Computed values

| Formula | Symmetry | Case | Theory | Remark | Result |
|---|---|---|---|---|---|
| delta-AuSn | P6_3/mmc | - | PBEsol + Boltzmann transport | the same calculation in r2SCAN missed its lab check | ρph along the a axis at 373 K 12.2 μΩ cm; c-axis phonon-limited resistivity at 373 K 17.1 μΩ cm; direction-averaged phonon-limited resistivity at 373 K 13.5 μΩ cm |
| amorphous Si3N4 with surface densities of 4.3 NH2 and 4.3 NH per nm² | - | reaction N-H* + Ti(NMe2)4 → N-Ti(NMe2)3* + HNMe2 (Ti(NMe2)4 = tetrakis(dimethylamido)titanium) at a full inhibitor layer of acetylacetone (enol) (bound by Hacac + NH2* → C5H7O2* + NH3; 3.4 per nm²), lateral cell area 1.16 nm², under 10 Pa of gas | transition-state theory on HSE06-D3(BJ)//r2SCAN+rVV10 | not checked against measurements; from a constrained structure, not a true saddle; its edge-sharing tetrahedra may be unusually reactive; one patch of a glass that a learned potential made; the final products' energy is unknown; the slab has a lower form; with estimated vibrations | lg(r_net / s⁻¹) per site, competing pathways excluded, T = 150 °C -84.0; lg(r_net / s⁻¹) per site, competing pathways excluded, T = 250 °C -68.7; lg(r_net / s⁻¹) per site, competing pathways excluded, T = 350 °C -58.3 |
| H interstitial defect in amorphous In2O3 | - | realization no. 6 of the 180-atom cell, electron chemical potential at the CBM, atomic reference ½H2 | DFT (r2SCAN) | a learned potential made the glass; not checked against measurements | defect formation energy at the lowest-energy site, q = +1 -1.85 eV; formation energy at the energetically preferred site for net charge -1, taking only the hydride form for the -1 state 1.01 eV |
| amorphous InGaZnO_x (In/Ga/Zn molar ratio 2/1/1) | - | In atom (bonded to 6 O at 2.07 to 2.51 Å), sample 1, generated by quenching, no defect introduced | LAK on r2SCAN geometries | such values missed their lab check, which had only other elements; a learned potential made the glass; the sign means little, as η is near 1 | ¹¹⁵In C_Q 221 MHz |
| dissociative attachment process e + SnH3Cl → H + SnH2Cl⁻ in the gas phase | - | - | r2SCAN-D4//ωB97X-D3(BJ) | not checked against measurements | thermochemical reaction threshold ΔE(0 K) 0.54 eV |
| (111) surface of iridium with 25% of its fcc hollows occupied by oxygen in a 2×2 superstructure | - | C atom (in CF; bonded to F, and to O and Ir of the surface) of reacted CF2 (split into CF (on Ir and O) and F (on Ir)), coverage 0.98 × 10¹⁴ cm⁻² | r2SCAN ΔSCF on r2SCAN+rVV10 geometries | not checked against measurements; other products may be lower | carbon 1s core-electron binding energy shift (ΔCEBE) from C bonded to 2 F in gaseous CF2, after addition of the work function of the surface without adsorbate -5.28 eV; initial-state contribution to ΔCEBE(C 1s) w.r.t. C bonded to 2 F in an isolated CF2 molecule, with the work function φ of the adsorbate-free slab added -0.01 eV; screening contribution to the C 1s binding energy shift with respect to C bound to 2 F in gaseous CF2, with the work function of the adsorbate-free surface added -5.27 eV |
| amorphous InGaZnO_x (In/Ga/Zn molar ratio 1/4/1) | - | Ga atom (bonded to 4 O at 1.81 to 1.94 Å), sample 2, generated by quenching, no defect introduced | LAK on r2SCAN geometries | such values missed their lab check; a learned potential made the glass | ⁷¹Ga C_Q -27.7 MHz |
| SiCl2OCH(CH2N(CH3)2)(CH3)* dissociation to SiCl2* + dmap* over NiSi(111) (Ni/Si termination) | - | dmap: 1-dimethylamino-2-propoxide | optB88-vdW//rev-vdW-DF2 | the same calculation in rev-vdW-DF2 missed its lab check | activation barrier relative to the adsorbed reactant 0.43 eV |
| wurtzite AlN with Zn on 16.7% of the cation sites and Ti on 16.7% of the cation sites | - | (0001) film at -1% biaxial strain, one quasi-random Al32Zn8Ti8N48 cell | r2SCAN+rVV10 | this method missed its lab check | thickness-extensional coupling factor squared, k_t² 5.0 % |
| Hf(N(CH3)2)2N adsorbed on Hf/N-terminated HfN(100) | - | - | optB88-vdW//rev-vdW-DF2 | the same calculation in rev-vdW-DF2 missed its lab check | formation energy (reference phases: Hf(s), CH4(g), NH3(g), H2(g)) -0.62 eV |
| diffusion of the Ti self-interstitial along the (131) twin boundary in C54 TiSi2 | - | with a the shortest axis and c the longest | RPBE | not checked against measurements | ΔE_seg (reference: same defect in bulk TiSi2, negative = segregation favored) -1.10 eV |
| chlorine interstitial in melt-quenched amorphous InGaZnO4 (270 K/ps) | - | charge -1, as a chloride ion, with Cl bonded to Zn at 2.47 Å, Zn at 2.52 Å, Ga at 2.53 Å | DFT (r2SCAN) | a learned potential made the glass | highest harmonic frequency from a partial Hessian of the defect atoms only 266 cm⁻¹; q_Bader of that Cl -0.69 e |
| Si(111) whose outermost Si atoms each hold one H | - | reaction Si-H* + MoO2Cl2 → Si-MoO2Cl* + HCl (ligand exchange on a hydrogen-ended surface), surface cell area 1.15 nm² | transition-state theory on HSE06-D3(BJ)//r2SCAN+rVV10 | not checked against measurements | base-10 logarithm of the rate constant (s⁻¹) at 300 °C, with the adsorbed state as the initial state 0.9; base-10 logarithm of the rate constant (s⁻¹) at 400 °C, with the adsorbed state as the initial state 2.6 |
| amorphous InGaZnO_x (In/Ga/Zn molar ratio 5/1/3) | - | Zn atom (with a share of the trapped electrons; neighbours O at 1.97, 1.97 and 2.03 Å; nearest metal In at 2.56 Å; 4.59 Å from the defect) at interstitial H (charge -1; as a hydroxyl; nearest metals Zn at 2.7 Å, In at 2.8 Å, In at 2.8 Å, In at 2.8 Å and Zn at 2.9 Å) | LAK ΔSCF on r2SCAN geometries | not checked against measurements; a learned potential made the glass; it may ionize in a larger cell; metals trap two of the electrons, and in HSE06 such forms are almost never as stable as charge +1; includes a lasting rearrangement of the glass; without the cell's charged background, about 0.2 eV higher per unit of positive charge | Zn 2p binding energy relative to the average for zinc in the defect-free film -0.15 eV |
| isolated Rh(ads) at step B (triangular microfacet) of Ru(0001) | - | - | transition-state theory on PBEsol | the same calculation in r2SCAN+rVV10 missed its lab check on barriers | Γ_hop per path on the terrace at 25 °C 22000 s⁻¹; Γ_hop per path on the terrace at 100 °C 970000 s⁻¹; Γ_hop per path on the terrace at 250 °C 7.3e+07 s⁻¹; Γ_hop per path on the terrace at 400 °C 8.1e+08 s⁻¹ |
| the gas-phase reaction MoCl5 + cyclo[NHSiH2NHSiH2] → Mo(NHSiH2NHSiH2Cl)Cl4 | - | second reactant: a molecular model of a silazane ring of two Si; surface modeled: silicon nitride | PW6B95-D3(BJ)//ωB97X-D3(BJ) | not checked against measurements; a structure keeps a stray imaginary mode | activation enthalpy ΔH‡ at 298 K for the doublet pathway from isolated reactants -58.4 kJ/mol |
| unsupported 10-cation-layer HfO2 (011) slab cleaved from the monoclinic P21/c phase | - | no adsorbates | one-shot HSE06 on r2SCAN+rVV10 orbitals and geometries | not checked against measurements; the k-mesh can miss a band edge | VBM depth below the mean vacuum level of the two faces 7.10 eV; EA (average of both surfaces) 1.60 eV; computed band gap (counting any surface states) 5.50 eV |
| Mo2C | Pbcn | r2SCAN structure, axes a < c < b | r2SCAN+SOC | - | Sharvin conductance per unit area through the (111) plane 0.704 ×10¹⁵ S/m² |
| gaseous GaF2Br | - | name: bromodifluorogallium | ωB97M-V//ωB97X-D3(BJ) | - | bromine 4p content of the orbital vacated by vertical electron removal 95 %; r_rms (ionized orbital, vertical ionization) 1.3 Å |
| isolated Rh(ads) at step B (triangular microfacet) of Cu(111) | - | - | RPBE | the same calculation in r2SCAN+rVV10 missed its lab check on metal adatoms; the adatom is metastable, as it's lower once it enters or rearranges the surface | adatom binding energy at the foot of the step, relative to the free atom (negative if bound) -3.937 eV |
| α-cristobalite SiO2(101) with 4.9 single silanols per nm² | - | reaction O-H* + SiPh(OMe)3 → O-SiPh(OMe)2* + MeOH (first ligand exchange), 1.63 nm² cell | HSE06-D3(BJ)//r2SCAN+rVV10 | r2SCAN+rVV10 missed its lab check on barriers; a higher saddle may lie on the way | forward reaction barrier from the adsorbed state 1.26 eV; ΔETS with reactants at infinite separation as reference 0.00 eV; reverse barrier height with respect to the products in their adsorbed state 1.19 eV; energetic span of the reaction path, desorption included (largest rise from any state to a later one) 1.26 eV |
| bare Mo(110) | - | C atom (bonded to 3 H and C; one of 3 alike) of intact adsorbed NEt3, coverage 0.89 per nm² | r2SCAN ΔSCF on r2SCAN+rVV10 geometries | its lab check passed, but had no case like this; the hole is probably overscreened in this small cell; a charge-transfer final state, so the main line may lie higher | Fermi-referenced C 1s XPS binding energy calibrated to a single measured peak 285.76 eV |
| bare (100) face of TiN | - | reaction Hf(NMe2)4 → C8H23HfN4* + H* (by C-H scission, on the surface's metal atoms; Hf(NMe2)4 = tetrakis(dimethylamido)hafnium) at a full inhibitor layer of butylphosphonic acid (bound by BuPO3H2 → PC4H10O3* + ½ H2; 5.6 per nm²), less one molecule per cell,, lateral cell area 1.78 nm², under 10 Pa of gas | transition-state theory on r2SCAN+rVV10 | not checked against measurements; from a constrained structure, not a true saddle; with estimated vibrations | log10 of the attempt frequency for reaction from the adsorbed state in s⁻¹ at 250 °C 7.8; log10 of the surface reaction rate constant relative to the adsorbed state, k in s⁻¹, T = 250 °C -25.4 |
| Al(EtCp)Cl2 adsorbed on Al-terminated RuAl(100) | - | - | r2SCAN+rVV10//rev-vdW-DF2 | the same calculation in rev-vdW-DF2 missed its lab check on binding energies | harmonic Gibbs free energy of adsorption at 10 Pa and 200 °C -0.89 eV; harmonic Gibbs free energy of adsorption at 10 Pa and 300 °C -0.59 eV; harmonic Gibbs free energy of adsorption at 10 Pa and 400 °C -0.29 eV |